First-principles data

When Li2N2S3O3 (C2) is calculated with GGA-PBE, the m$_{e}$* is 1.18 m₀.
When SnSi2Ge3 (Imm2) is calculated with GLLB-SC, the m$_{e}$* is 0.27 m₀.